We ran LAK on r2SCAN geometries on a Ga atom (bonded to 4 O; 3.30 Å from the defect) at an O vacancy holding one H (charge -1; as H on metal; the missing O was bonded to 2 In and 1 Zn; nearest metals Zn at 1.8 Å, In at 2.3 Å, In at 2.3 Å, Ga at 3.2 Å and Ga at 3.7 Å) in amorphous InGaZnO4 of low density (4.75 g/cm³) (remark: such values missed their lab check; a learned potential made the glass; metals trap two of the electrons, and in HSE06 such forms are almost never as stable as charge +1) and found that its ⁷¹Ga C_Q is 26.6 MHz.
When an unsupported (011) nanosheet comprising 8 cationic layers of m-HfO2 (P21/c) (37 Å² surface cell, 3 HCl added to each of the top and bottom faces) is calculated with r2SCAN+rVV10 (remark: not checked against measurements), the mean effective coordination number CN_eff for cation plane 1 from the top surface and its counterpart from the bottom surface is 6.0, the mean effective coordination number CN_eff for cation plane 2 from the top surface and its counterpart from the bottom surface is 6.7, the mean effective coordination number CN_eff for cation plane 3 from the top surface and its counterpart from the bottom surface is 6.7 and the mean effective coordination number CN_eff for cation plane 4 from the top surface and its counterpart from the bottom surface is 6.7.
When the second transition state in the aqueous cleavage of the Si-C bond of SiF3-CH3 (a cluster model of a low-k organosilicate) by OH⁻ with N(CH3)4⁺ (3 further explicit waters, etchant at 1 mol/L, its parts already together, associative path; at this point: Si-O forms, Si-C breaks and H transfer) is calculated with ωB97M-V/SMD//B3LYP-D4, the Wiberg bond index (WBI) for the Si-C bond to the departing group is 0.37, the q_IAO(central Si) is 1.93 e, the partial charge on the leaving carbon from intrinsic atomic orbital analysis is -0.91 e and the WBI of the forming Si–O bond is 0.41.
We ran transition-state theory on r2SCAN+rVV10 on the reaction Ru(tmm)(CO)3 → Ru(tmm)(CO)2* + CO (Ru(tmm)(CO)3 = tricarbonyl(trimethylenemethane)ruthenium) at a full inhibitor layer of acetic acid (bound by AcOH + NH2* → C2H3O2* + NH3; 4.3 per nm²), less one molecule per cell, on amorphous Si3N4 with 4.3 NH2 and 4.3 NH per 100 Å² of surface (surface cell area 1.16 nm², p = 10 Pa) (remark: not checked against measurements; its edge-sharing tetrahedra may be unusually reactive; one patch of a glass that a learned potential made; the slab has a lower form; with estimated vibrations) and found that its log10 of the net turnover frequency in s⁻¹ at 150 °C, neglecting competing reactions is -13.0, its log10 of the net turnover frequency in s⁻¹ at 250 °C, neglecting competing reactions is -10.6 and its log10 of the net turnover frequency in s⁻¹ at 350 °C, neglecting competing reactions is -8.9.
When the band of the O-H stretch of weakly hydrogen-bonded OH bonded to Si (5 modes per cell) on α-quartz SiO2(10-10) with 7.6 vicinal silanols per nm² (1.3 nm² cell) is calculated with PBEsol (remark: not checked against measurements; rough, from few k-points), the infrared intensity per cell, sum of the two in-plane polarizations is 3600 km/mol.
We ran RPBE//rev-vdW-DF2 on atomic Cl adsorbed on Sc/Si-terminated ScSi(010) (axes c < a < b) (remark: the same calculation in rev-vdW-DF2 missed its lab check; the program warned about an electronic state) and found that its E_ads (negative if bound) is -4.47 eV and its ΔE_form (ref. HCl(g) and H2(g)) is -2.27 eV.
We ran PBE0-D3(BJ)//ωB97X-D3(BJ) on the gas-phase dissociative ionization e⁻ + HfCl3(NH3) → HfCl2(NH3)⁺ + Cl + 2 e⁻ (remark: not checked against measurements) and found that its minimum energy thermochemically required for the reaction at 0 K is 11.08 eV.
When a pair of neutral Ar and Cr atoms in vacuum (lowest-energy electronic solution found, vs. two non-interacting atoms) is calculated with scalar-relativistic ωB97M-V (remark: not checked against measurements), the interatomic potential energy U(r) at r = 1.8 Å is 3.535 eV, the interatomic potential energy U(r) at r = 2 Å is 1.761 eV, the interatomic potential energy U(r) at r = 2.2 Å is 0.936 eV, the interatomic potential energy U(r) at r = 2.4 Å is 0.515 eV, the interatomic potential energy U(r) at r = 2.6 Å is 0.311 eV and the interatomic potential energy U(r) at r = 2.8 Å is 0.204 eV.
We ran r2SCAN on O-site N in amorphous In-Zn mixed oxide ([In]:[Zn] = 1:3) (at an O site with original bond lengths of 1.95, 1.98 and 2.01 Å (Zn–O) and 2.22 Å (In–O)) (remark: a learned potential made the glass; not checked against measurements, and a related check on crystals missed; a single hole may be bound too weakly; one site in one model) and found that its acceptor level (0/-) below Ec is 0.71 eV and its acceptor level (0/-) above Ev is 0.16 eV.
We ran rev-vdW-DF2 on H absorbed interstitially just under the (110) surface of Mo (H adlayer at 14.3 at./nm² (8 at./cell), most weakly held atom buried at its energetically preferred site 2.15–4.3 Å down, rest of the layer still on the surface) (remark: this method missed its lab check on pure metals) and found that its relative energy (on-surface hydrogen taken as zero) is 1.23 eV.
When vanadium on Mo's site in free-standing monolayer 2H-MoSe2 is calculated with HSE06 (remark: such sites, shapes and spins missed their lab check), the N_↑ − N_↓ (q = +1) is 2 μ_B, the nearest-neighbour V–Se distance in charge state +1 is 2.47 angstrom, the atomic charge of V by Bader partitioning, total charge +1 is 1.31 e, the N_↑ − N_↓ (q = 0) is 1 μ_B, the nearest-neighbour V–Se distance in charge state 0 is 2.44 angstrom and the atomic charge of V by Bader partitioning, total charge 0 is 1.31 e.
When the reaction Ru(EtCp)2* → Ru(EtCp)* + (EtCp)* on Ru(0001) precovered with 5.0 H per nm² (supercell area of 1.59 nm²) is calculated with RPBE//rev-vdW-DF2 (remark: the search may have missed a lower arrangement of the layer; a lower path, on which other bonds change too, may exist; the path may rise further; only an estimate, as no saddle converged), the apparent activation barrier, referenced to the gas-phase reactant is 2.66 eV.
When single Ca atom on freestanding monolayer 1H-MoS2 with one Mo and three adjacent S atoms removed from the upper face is calculated with r2SCAN+rVV10 (remark: this method missed its lab check), the binding energy at the most stable site, relative to the free atom (positive = bound) is 4.38 eV, the saddle-point energy for permeation relative to the free atom is -3.07 eV, the energy at the most stable site relative to bulk Ca is -2.15 eV, the formation energy of the pass-through transition state, referenced to bulk Ca is -0.83 eV, the energy at the most stable site relative to an adatom on the pristine sheet is -2.62 eV and the energy relative to an adatom on the pristine sheet at the transition state for passing through is -1.31 eV.
We ran HSE06 on N on O's site next to interstitial H in alpha-Al2O3 (space group R-3c) (in its lowest form at each charge) (remark: not checked against measurements) and found that its formation energy relative to the unstrained crystal at -1.5% hydrostatic volume strain, defect charge 0 is 85 meV, its formation energy relative to the unstrained crystal at +1.5% hydrostatic volume strain, defect charge 0 is -84 meV, its E_form(ε_biax = -2%) − E_form(ε_biax = 0), (001) plane, q = 0 is 136 meV, its E_form(ε_biax = +2%) − E_form(ε_biax = 0), (001) plane, q = 0 is -132 meV, its formation enthalpy change of the defect in charge state 0 with uniaxial loading along [100] to -1% strain, preferred orientation is 17 meV and its formation enthalpy change of the defect in charge state 0 with uniaxial loading along [100] to +1% strain, preferred orientation is -35 meV.
We ran transition-state theory on ωB97M(2)//PBE0-D3(BJ) on the gas-phase reaction RuCl3 + SiH4 → RuHCl2 + SiH3Cl (remark: not checked against measurements; the reactants first form a complex; oxidative addition wasn't searched) and found that its common logarithm of the pseudo-unimolecular rate constant in s⁻¹ at 200 °C with the co-reactant at 100 Pa is 4.4, its common logarithm of the pseudo-unimolecular rate constant in s⁻¹ at 300 °C with the co-reactant at 100 Pa is 4.1 and its common logarithm of the pseudo-unimolecular rate constant in s⁻¹ at 400 °C with the co-reactant at 100 Pa is 3.9.
We ran PBE0-D3(BJ)//ωB97X-D3(BJ) on the gas-phase dissociation TiCp(OH)2 → Ti(OH)2 + Cp (remark: not checked against measurements) and found that its energy required to break the bond at T = 0 K is 3.97 eV.
When a slab model of the orthorhombic Pca21 Hf0.5Zr0.5O2 (011) surface (free-standing, 8 cation layers) (polar axis c, Hf and Zr in alternate planes, at +1.5% biaxial strain, bare, faces named by its polarization as cut) is calculated with r2SCAN+rVV10 (remark: not checked against measurements), the energy of the bulk counterpart under the same strain above the strain-free bulk P21/c phase is 55.8 meV per cation.
We ran r2SCAN+rVV10 + SOC on interstitial Hf inside the layer in free-standing monolayer 1T-HfS2 (remark: a carrier spreads over the cell; the same atoms are lower as another defect; such values missed their lab check) and found that its donor level (+/0) above Ev is 1.36 eV, its donor level (+/0) below Ec is 0.20 eV and its ε(+1/0) − E_vac is -5.28 eV.
We ran r2SCAN+rVV10 on one zinc atom on free-standing graphene with a single carbon vacancy whose 3 rim atoms are replaced by nitrogen (at its adsorption site) and found that its electrons lost by Zn according to Bader charge analysis is 0.66 e, its atomic moment of zinc by Hirshfeld analysis is 0.74 μ_B, its total spin moment of the cell is 1 μ_B and its minimum Zn–N separation is 2.02 angstrom.
When an indium dopant on a magnesium site (InMg) in MgO (defects of charge +1 at 1×10²⁰ cm⁻³, 300 K, single-mode relaxation time approximation, no scattering by free electrons or holes) is calculated with r2SCAN + T-matrix and Boltzmann transport (remark: this method missed its lab check on dopants that give free carriers; the defect's scattering is probably a little low), the phonon frequency at 50% cumulative lattice thermal conductivity is 6.8 THz and the phonon mean free path (MFP) at which cumulative κ reaches 50% of the total is 24 nm.
When cleavage of oxygen from surface-bound MoO2I2, with MoOI2 and O both staying adsorbed, on Mo5Si3(110) terminated by silicon is calculated with harmonic transition-state theory on optB88-vdW//rev-vdW-DF2 (remark: the same calculation in rev-vdW-DF2 missed its lab check on barriers; it probably has a faster way to split), the log10 of the forward rate constant in s⁻¹ at 200 °C is 8.3, the log10 of the forward rate constant in s⁻¹ at 300 °C is 9.0, the log10 of the forward rate constant in s⁻¹ at 400 °C is 9.5, the lg(k_rev/s⁻¹) at 300 °C, site-normalised, unit coverages is 0.8 and the log10 of the reactive sticking coefficient at 300 °C is 0.0.
When gaseous TaF5(NH3)⁻ (doublet, anion of: amminepentafluorotantalum) is calculated with ωB97X-D3(BJ), the minimum center–ligand bond length r(Ta–F) is 1.940 angstrom, the longest center-to-ligand Ta–F distance is 2.023 angstrom, the Ta-N internuclear distance is 2.327 angstrom, the smallest ∠(F–Ta–F) is 88 °, the largest F–Ta–F bond angle is 176 ° and the min ∠F-Ta-N is 79 °.
When one Ga atom on free-standing graphene with a trivacancy (at its adsorption site) is calculated with r2SCAN+rVV10, the electrons lost by Ga according to Bader charge analysis is 0.59 e, the atomic moment of gallium by Hirshfeld analysis is 0.00 μ_B, the total spin moment of the cell is 0 μ_B and the minimum Ga–C separation is 2.07 angstrom.
We ran r2SCAN molecular dynamics on a recoiling Al atom in AlN (space group P63mc) (wurtzite structure, bonded to 4 N, 192-atom cell at 0 K, kicked about 3° off the line of one of its bonds, towards that neighbour, 3° from pointing at a bonded neighbour, 108° from the c axis, on a line that passes 0.1 Å from the N atom 1.9 Å ahead, one trajectory after a recoil of 20.6 eV) and found that its PKA displacement at t = 35.88 fs is 0.57 angstrom, its PKA displacement at t = 54.55 fs is 0.11 angstrom, its PKA displacement at t = 82.61 fs is 0.37 angstrom, its PKA displacement at t = 122.49 fs is 0.07 angstrom and its PKA displacement at t = 182.14 fs is 0.13 angstrom.